Simulation summary

Crystal, Symmetry, Case, Functional, Largest lasting moment of a d shell in the paramagnet [μB], Largest instantaneous moment of a d shell [μB]
NiTa2O6, P42/mnm, "Si substituting for Ni, 1 in 4", PBEsol+DMFT, 1.853, 1.901